Computed values

Calculations on AsH2(tBu) adsorbed on bare Cu(111) (coverage 1.14 per nm², intact) with rev-vdW-DF2 yield a shortest As(adsorbate)-Cu(surface) bond length of 2.39 Å.